Calculations on the reaction O-WF5* + HCOOH → O-WF4(O2CH)* + HF (co-reactant's ligand exchange; following O-H* + WF6 → O-WF5* + HF; the grafted W is bonded to one O of the surface) on α-cristobalite SiO$_{2}$(101) surface with 4.9 single silanol groups/nm² (simulation box cross-sectional area: 1.63 nm2) with r2SCAN+rVV10 yield an E$_{HOMO}$ − E$_{vac}$ of the slab before the reaction step of -8.51 eV, a lowest unoccupied eigenvalue of the slab prior to the step (E$_{vac}$ = 0) of -5.16 eV and an out-of-plane dipole moment change per cell from the starting surface to the transition state (outward positive) of 0.17 e Å.